{"compound": "ordered Sn0.5Ge0.5C5", "space_group": "P3m1", "method": "MS0", "DOS near EF (about ±0.4 eV) [states/eV per atom]": 0.122}
{"compound": "Al1 Ga2 Lu1 Ni4", "space_group": "R-3m", "method": "PBEsol+SOC", "DOS near EF (about ±0.2 eV) [states/eV per atom]": 0.503}